According to DFT-r2SCAN, the (210) facet of alpha-Rh2As has a surface energy γ of 1.77 J/m2. At the DFT-r2SCAN level, the (31-1) facet of boron carbide (Cm) (remark: may be polar) shows a surface energy γ of 3.23 J/m2. At the DFT-PBEsol level, the (11-22) facet of zinc titanium nitride (P3m1) shows a surface energy γ of 1.62 J/m2. According to DFT-r2SCAN, the (101) surface of Na2AlNbO5 (Ima2) has a surface energy γ of 1.20 J/m2. According to r2SCAN+rVV10, the (211) facet of Cs3TlI4 (Im-3m) has a surface energy γ of 0.22 J/m2. According to r2SCAN+rVV10, the (0001) facet of CsNdCuTe3 (R3m) has a surface energy γ of 0.36 J/m2. At the DFT-r2SCAN level, the (20-23) facet of Sc2ReTc3 (P6_3/mmc) shows a surface energy γ of 2.60 J/m2. According to DFT-r2SCAN, the (21-31) facet of Cs2TiMo3O12 (P321) has a surface energy γ of 0.26 J/m2.